Computed values

[AFQMC] rocksalt barium monoxide: bulk modulus = 79 GPa; vs expt.: bulk modulus = 72 GPa (rock salt, 280 K, adiabatic, Hill average of single-crystal constants, ultrasonic pulse)
[HSE06 hybrid DFT] Cu3W in P63/mmc, keeping the WIr3 lattice: density of states within about 0.2 eV of the Fermi level = 0.545 states/eV per atom